Computed values

WZrS2Te2 (space group P-6m2)
functional: rVV10
density of electronic states g(E) within roughly 0.4 eV on either side of the Fermi level: 0.557 states/eV per atom

cubic Hf4C3N (space group Pm-3m)
functional: WC
density of electronic states g(E) within roughly 0.4 eV on either side of the Fermi level: 0.181 states/eV per atom

hexagonal YAuSn (space group P63mc), cadmium at the gold position, 16.7% Cd doping
functional: r2SCAN
density of electronic states g(E) within roughly 0.4 eV on either side of the Fermi level: 0.304 states/eV per atom

tetragonal Fe3Co5Pt2 (space group P4/mmm), gallium at the iron position (site 1 of 2), 16.7% Ga doping
functional: PBE
density of electronic states g(E) within roughly 0.4 eV on either side of the Fermi level: 0.861 states/eV per atom
spin polarisation in the vicinity of the Fermi level: -53.73 %
net magnetic moment of the simulation cell (spin only): 31.96 μB
largest single-site spin moment (m_max): 2.787 μB

orthorhombic TaNb2Sb (space group Ama2)
functional: WC
density of electronic states g(E) within roughly 0.4 eV on either side of the Fermi level: 0.551 states/eV per atom

CuInSe2 (space group R3m), I substituting for Se (next to 1 Cu and 3 In), 7.14% I
functional: PBE+D3
density of electronic states g(E) within roughly 0.4 eV on either side of the Fermi level: 0.235 states/eV per atom

rhombohedral Bi2ScTiO6 (space group R3)
functional: PBEsol
density of electronic states g(E) within roughly 0.4 eV on either side of the Fermi level: 0.260 states/eV per atom

tetragonal IrCu4Al5 (space group P4/m), neutral copper vacancy, 30-site supercell
functional: PBEsol
density of electronic states g(E) within roughly 0.4 eV on either side of the Fermi level: 0.249 states/eV per atom

fluorite-type CoSi2, neutral silicon vacancy, 24-site supercell
functional: PBE
density of electronic states g(E) within roughly 0.4 eV on either side of the Fermi level: 0.453 states/eV per atom

trigonal Hf2VN3 (space group P-3m1), zirconium at the hafnium position (site 1 of 2), 25% Zr doping
functional: PBE
density of electronic states g(E) within roughly 0.4 eV on either side of the Fermi level: 0.496 states/eV per atom

rhombohedral MoRe3S4Te4 (space group R3m), aluminum at the molybdenum position, 1 of 4 replaced
functional: r2SCAN
density of electronic states g(E) within roughly 0.4 eV on either side of the Fermi level: 0.318 states/eV per atom

L21 MnNi2Sb, germanium at the antimony position, 1 of 8 replaced
functional: r2SCAN
density of electronic states g(E) within roughly 0.4 eV on either side of the Fermi level: 0.490 states/eV per atom
spin polarisation in the vicinity of the Fermi level: -13.76 %
net magnetic moment of the simulation cell (spin only): 34.96 μB
largest single-site spin moment (m_max): 3.859 μB

orthorhombic WIr3O8 (space group Immm), neutral oxygen vacancy (site 3 of 3), 24-site supercell
functional: TPSS
density of electronic states g(E) within roughly 0.4 eV on either side of the Fermi level: 0.476 states/eV per atom

Ga3Te4 (space group Fd-3m), Zn substituting for Ga (4-fold site), 16.7% Zn
functional: LDA
density of electronic states g(E) within roughly 0.4 eV on either side of the Fermi level: 0.273 states/eV per atom

tetragonal SnSi2 (space group I4/mmm), neutral silicon vacancy, 27-site supercell
functional: PBEsol
remark: doubtful
density of electronic states g(E) within roughly 0.4 eV on either side of the Fermi level: 0.487 states/eV per atom

orthorhombic Ti2RuCN2 (space group Imm2)
functional: PBE
density of electronic states g(E) within roughly 0.4 eV on either side of the Fermi level: 0.245 states/eV per atom

tetragonal SrScB4C4 (space group P4/m)
functional: PBEsol
density of electronic states g(E) within roughly 0.4 eV on either side of the Fermi level: 0.123 states/eV per atom

tetragonal B2PN (space group P4/mmm)
functional: GFN1-xTB (tight binding)
density of electronic states g(E) within roughly 0.4 eV on either side of the Fermi level: 0.395 states/eV per atom
highest zone-center phonon frequency of the computed cell: 734.0 cm-1

ε-Fe2N-type W2C, sulfur at the carbon position (site 2 of 2), 1 of 9 replaced
functional: r2SCAN+rVV10
density of electronic states g(E) within roughly 0.4 eV on either side of the Fermi level: 0.554 states/eV per atom

CsKNa2 (space group P4/mmm)
functional: PBE+D3(BJ)
density of electronic states g(E) within roughly 0.4 eV on either side of the Fermi level: 0.659 states/eV per atom
ΔE_mix vs. P4/mmm CsK3 and P4/mmm CsNa3: -3.868 meV per atom

tetragonal Mg4P2Se (space group P4/mmm), neutral phosphorus vacancy, 28-site supercell
functional: PBE
density of electronic states g(E) within roughly 0.4 eV on either side of the Fermi level: 0.236 states/eV per atom

trigonal TaNbC2 (space group P3m1), neutral tantalum vacancy, 36-site supercell
functional: PBEsol
density of electronic states g(E) within roughly 0.4 eV on either side of the Fermi level: 0.591 states/eV per atom

hexagonal WMo3Co4 (space group P-6m2), platinum at the cobalt position (next to 6 Co, 3 Mo and 3 W), 25% Pt doping
functional: PBE
remark: doubtful
density of electronic states g(E) within roughly 0.4 eV on either side of the Fermi level: 1.140 states/eV per atom
net magnetic moment of the simulation cell (spin only): 0.000 μB
largest single-site spin moment (m_max): 0.000 μB
spin polarisation in the vicinity of the Fermi level: -10.43 %

C54 TiSi2, manganese at the titanium position, 1 of 12 replaced
functional: r2SCAN
density of electronic states g(E) within roughly 0.4 eV on either side of the Fermi level: 0.325 states/eV per atom

rhombohedral TiNbH4 (space group R-3m)
functional: PBEsol
density of electronic states g(E) within roughly 0.4 eV on either side of the Fermi level: 0.386 states/eV per atom

trigonal WMo3N4 (space group P-3m1), titanium at the tungsten position, 1 of 4 replaced
functional: r2SCAN
density of electronic states g(E) within roughly 0.4 eV on either side of the Fermi level: 0.383 states/eV per atom

CoMnCTe (space group Pmn21)
functional: PBEsol
density of electronic states g(E) within roughly 0.4 eV on either side of the Fermi level: 0.618 states/eV per atom
spin polarisation in the vicinity of the Fermi level: -12.02 %
largest single-site spin moment (m_max): 2.001 μB

tetragonal Sr2TiRuO6 (space group P4/mmm)
functional: PBE
density of electronic states g(E) within roughly 0.4 eV on either side of the Fermi level: 0.347 states/eV per atom

monoclinic MoTe2, neutral carbon interstitial, 24-site supercell
functional: vdW-DF-C09
density of electronic states g(E) within roughly 0.4 eV on either side of the Fermi level: 0.346 states/eV per atom

triclinic NbWMo2O8 (space group P1)
functional: LDA
density of electronic states g(E) within roughly 0.4 eV on either side of the Fermi level: 0.120 states/eV per atom
ΔE_mix vs. Cm WMoO4 and Cm NbMoO4: -17.52 meV per atom

trigonal ReMoS2Te2 (space group P3m1), bismuth at the tellurium position (next to 3 Re), 1 of 8 replaced
functional: rSCAN
density of electronic states g(E) within roughly 0.4 eV on either side of the Fermi level: 0.304 states/eV per atom

hexagonal Nb2W3C2N3 (space group P-6m2), boron at the carbon position, 1 of 8 replaced
functional: PBE
density of electronic states g(E) within roughly 0.4 eV on either side of the Fermi level: 0.291 states/eV per atom